monoclinic gallium oxide, (C(O) + Zn(Ga)) complex, charge 0, spin 1/2, on the Ga site with 4 O at a mean 1.84 Å and the O site with 3 Ga at a mean 1.87 Å, about C1 symmetry, nucleus: Ga with 4 O at 1.81 to 2.00 Å, 2.85 Å from the atom with the most spin; hybrid DFT (HSE06) (remark: the isotropic part lacks core polarization); isotropic ⁶⁹Ga hyperfine coupling a 20.8 MHz; axial ⁶⁹Ga hyperfine coupling b (A∥ = a + 2b) 1.51 MHz
gallium nitride (GaN), (Fe(Ga) + S(N)) complex, charge 0, spin 2, about Cs symmetry, nucleus: Ga with 4 N at 1.91 to 1.97 Å, 3.23 Å from the atom with the most spin, mean of 2 alike; r2SCAN on HSE06 geometries (remark: the isotropic part lacks core polarization; in a test radical the isotropic part was over 25% off the all-electron value); isotropic ⁶⁹Ga hyperfine coupling a 13.1 MHz; axial ⁶⁹Ga hyperfine coupling b (A∥ = a + 2b) 0.89 MHz